Computed values

| Crystal | Theory | N-H distance in the transition state (breaking bond) [Å] | O-H distance in the transition state (forming bond) [Å] | Magnitude of the transition state's imaginary frequency (rigid slab) [cm-1] | Net Bader charge on the adsorbate in the transition state [e] | Zero-point correction to the forward barrier [eV] |
|---|---|---|---|---|---|---|
| the reaction Ta(CH3O)4(NH3)* → Ta(CH3OH)(CH3O)3(NH2)* on N-terminated ε-TaN(10-11) | rev-vdW-DF2 | 1.47 | 1.10 | 295 | -0.46 | -0.13 |